Task: estimate the DD-PBE0 on HSE06 geometries result for Ga_Zn-N_O in InGaZnO4 in P2/m, no. 10 (Ga and Zn ordered in rows, charge +1, spin 1/2, on the O site with 2 Ga and 2 Zn at a mean 2.03 Å, about Cs symmetry, nucleus: In with 6 O at 2.14 to 2.22 Å, 3.22 Å from the atom with the most spin).
Answer: quadrupolar coupling constant CQ of ¹¹⁵In 136 MHz and N↑ − N↓ in the atom's Voronoi cell -0.002 electrons